DFT results

clean Pt(111) single-crystal surface, ordered monolayer of the phosphonic acid C12H24F3O3P (R-PO(OH)2 → RPO3H* + ½ H2, R = 12,12,12-trifluorododecyl), areal density 5 nm⁻², 1-molecule supercell by BEEF-vdW on rev-vdW-DF2 geometries (remark: not checked against measurements; includes a rearrangement of the surface) → grafting energy per molecule from the vapour onto the ungrafted surface (favourable when negative) -0.87 eV
clean Ta(110) single-crystal surface, ordered monolayer of the sulfonic acid C10H5F17O3S (R-SO3H → RSO3* + ½ H2, R = 1H,1H,2H,2H-perfluorodecyl), areal density 2.61 nm⁻², 1-molecule supercell by rev-vdW-DF2 (remark: not checked against measurements) → grafting energy per molecule from the vapour onto the ungrafted surface (favourable when negative) -3.13 eV, reaction energy per unit area relative to the uncoated surface and gas-phase molecules (negative = favorable) -8.2 eV/nm², φ (uncoated substrate) 5.06 eV
bare (100)-oriented TiN surface, ordered monolayer of the thiol C7H8S (R-SH → RS* + ½ H2, R = benzyl), areal density 3.2 nm⁻², 2-molecule supercell by optB88-vdW on rev-vdW-DF2 geometries (remark: not checked against measurements) → grafting energy per molecule from the vapour onto the ungrafted surface (favourable when negative) -1.79 eV
uncovered (101̄0) surface of hexagonal wurtzite-type ZnO, ordered monolayer of the carboxylic acid C13H26O2 (R-COOH → RCOO* + H*, R = dodecyl, H* on a surface anion), areal density 2.98 nm⁻², 1-molecule supercell by BEEF-vdW on rev-vdW-DF2 geometries (remark: not checked against measurements) → grafting energy per molecule from the vapour onto the ungrafted surface (favourable when negative) -2.94 eV
clean Cu(111) single-crystal surface, ordered monolayer of the alcohol C10H5F17O (R-OH → RO* + ½ H2, R = 1H,1H,2H,2H-perfluorodecyl), areal density 2.6 nm⁻², 1-molecule supercell by BEEF-vdW on rev-vdW-DF2 geometries (remark: not checked against measurements) → grafting energy per molecule from the vapour onto the ungrafted surface (favourable when negative) -0.68 eV, φ (uncoated substrate) 4.99 eV
OH-terminated 4H-SiC(0001), one OH per outermost Si atom, ordered monolayer of the aminosilane C16H37NSi (O-H* + R-SiMe2(NMe2) → O-SiMe2R* + HNMe2, R = dodecyl), areal density 2.04 nm⁻², 1-molecule supercell by r2SCAN+rVV10 on rev-vdW-DF2 geometries (remark: not checked against measurements; on the hexagonally stacked one of this polytype's two terraces) → grafting energy per molecule from the vapour onto the ungrafted surface (favourable when negative) -1.20 eV
clean Ir(111) single-crystal surface, ordered monolayer of the carboxylic acid C11H5F17O2 (R-COOH → RCOO* + ½ H2, R = 1H,1H,2H,2H-perfluorodecyl), areal density 3.14 nm⁻², 2-molecule supercell by rev-vdW-DF2 (remark: not checked against measurements; a thicker slab probably binds a little more strongly) → grafting energy per molecule from the vapour onto the ungrafted surface (favourable when negative) -1.38 eV, reaction energy per unit area relative to the uncoated surface and gas-phase molecules (negative = favorable) -4.4 eV/nm²
pristine α-Al₂O₃(11̄02), ordered monolayer of the amine C4H11N (R-NH2 → RNH2*, R = butyl), areal density 2.74 nm⁻², 2-molecule supercell by r2SCAN+rVV10 on rev-vdW-DF2 geometries (remark: not checked against measurements) → grafting energy per molecule from the vapour onto the ungrafted surface (favourable when negative) -2.18 eV
clean Re(0001) single-crystal surface, ordered monolayer of the amine C10H6F17N (R-NH2 → RNH2*, R = 1H,1H,2H,2H-perfluorodecyl), areal density 3.81 nm⁻², 1-molecule supercell by BEEF-vdW on rev-vdW-DF2 geometries (remark: not checked against measurements) → grafting energy per molecule from the vapour onto the ungrafted surface (favourable when negative) -1.52 eV, φ (uncoated substrate) 5.24 eV
(001) face of bare monoclinic ZrO₂, ordered monolayer of the phosphonic acid C10H6F17O3P (R-PO(OH)2 → RPO3H* + H*, R = 1H,1H,2H,2H-perfluorodecyl, H* on a surface anion), areal density 1.86 nm⁻², 1-molecule supercell by BEEF-vdW on rev-vdW-DF2 geometries (remark: not checked against measurements; the surface may rebuild to a lower form; protons moved, so the layer isn't quite the equation's product; includes a rearrangement of the surface; the reference surface relaxed to a lower form) → grafting energy per molecule from the vapour onto the ungrafted surface (favourable when negative) -3.91 eV
rutile TiO₂, clean (110) surface, ordered monolayer of C6H6O (R-OH → RO* + H*, R = phenyl, H* on a surface anion), areal density 5.23 nm⁻², 2-molecule supercell by r2SCAN+rVV10 on rev-vdW-DF2 geometries (remark: not checked against measurements; sensitive to the slab's thickness; not every molecule is bonded to the surface; protons moved, so the layer isn't quite the equation's product) → grafting energy per molecule from the vapour onto the ungrafted surface (favourable when negative) -1.21 eV
clean Au(111) single-crystal surface, ordered monolayer of the amine C18H39N (R-NH2 → RNH2*, R = octadecyl), areal density 4.58 nm⁻², 1-molecule supercell by optB88-vdW on rev-vdW-DF2 geometries (remark: not checked against measurements; without the herringbone reconstruction) → grafting energy per molecule from the vapour onto the ungrafted surface (favourable when negative) -2.56 eV
clean Ag(111) single-crystal surface, ordered monolayer of the thiol C11H24OS (R-SH → RS* + ½ H2, R = 11-hydroxyundecyl), areal density 5.56 nm⁻², 2-molecule supercell by rev-vdW-DF2 (remark: not checked against measurements; without the metal adatoms that real thiolates bind) → grafting energy per molecule from the vapour onto the ungrafted surface (favourable when negative) -1.65 eV, reaction energy per unit area relative to the uncoated surface and gas-phase molecules (negative = favorable) -9.2 eV/nm²
bare (101̄0)-oriented AlN surface, ordered monolayer of the amine C10H6F17N (R-NH2 → RNH2*, R = 1H,1H,2H,2H-perfluorodecyl), areal density 2.16 nm⁻², 1-molecule supercell by optB88-vdW on rev-vdW-DF2 geometries (remark: not checked against measurements; protons moved, so the layer isn't quite the equation's product) → grafting energy per molecule from the vapour onto the ungrafted surface (favourable when negative) -3.86 eV
bare (110)-oriented RuO₂ surface, ordered monolayer of the phosphonic acid C6H7O3P (R-PO(OH)2 → RPO3H* + H*, R = phenyl, H* on a surface anion), areal density 3.4 nm⁻², 2-molecule supercell by optB88-vdW on rev-vdW-DF2 geometries (remark: not checked against measurements; r2SCAN+rVV10's magnetism here may be an artefact; without spin, though the layer may be magnetic) → grafting energy per molecule from the vapour onto the ungrafted surface (favourable when negative) -3.59 eV
clean Mo(110) single-crystal surface, ordered monolayer of the carboxylic acid C7H5F9O2 (R-COOH → RCOO* + ½ H2, R = 1H,1H,2H,2H-perfluorohexyl), areal density 3.58 nm⁻², 1-molecule supercell by BEEF-vdW on rev-vdW-DF2 geometries (remark: not checked against measurements; a carboxylate has bent over, and binds through its carbon too) → grafting energy per molecule from the vapour onto the ungrafted surface (favourable when negative) -2.23 eV
clean Al(111) single-crystal surface, ordered monolayer of the carboxylic acid C11H5F17O2 (R-COOH → RCOO* + ½ H2, R = 1H,1H,2H,2H-perfluorodecyl), areal density 2.42 nm⁻², 1-molecule supercell by BEEF-vdW on rev-vdW-DF2 geometries (remark: not checked against measurements; a thicker slab binds a little more weakly) → grafting energy per molecule from the vapour onto the ungrafted surface (favourable when negative) -2.43 eV